Computed values

1. MnPTe3 (R-3): rev-vdW-DF2 magnetic moment per atom 0.3 Bohr magnetons per atom
2. CoC2N2S2, isolated sheet, strained +1% along both in-plane axes: DFT (LDA) magnetic moment per atom 0.1 Bohr magnetons per atom
3. MnCrTe2 (R3m): DFT-PBEsol magnetic moment per atom 2.2 Bohr magnetons per atom
4. Rb2DyCuCl6 (Fm-3m): DFT (LDA) magnetic moment per atom 0.5 Bohr magnetons per atom
5. Cr4TlNaO8 (Pmmn): DFT (r2SCAN) magnetic moment per atom 0.0 Bohr magnetons per atom
6. La4FeZnO8 (P1): PBE+U magnetic moment per atom 0.3 Bohr magnetons per atom
7. Al3GaEu2 (R-3m), (0001) biaxial strain, ε = -2.25%: DFT-PBE magnetic moment per atom 2.3 Bohr magnetons per atom
8. V2S3Te (P3m1), same cell size and shape as Mo2S3Te: optB88-vdW magnetic moment per atom 0.2 Bohr magnetons per atom